Computed values

Crystal & Case & Functional & Remark & Preferred charge state for a Fermi level at the valence band top of amorphous Al$_2$O$_3$ [e] & Stable charge state at the CBM of amorphous Al$_2$O$_3$ [e] \\
\hline
V_O + H near the interface of a-Al$_2$O$_3$ on a-SiO$_2$ & in the amorphous SiO$_2$, 0.5 Å away from interface 1 & HSE & one site in one model; shallow levels aren't counted; the passivant doesn't stay bonded at the defect; includes a wider rearrangement of the stack; its depth differs with its charge & 3 & -1 \\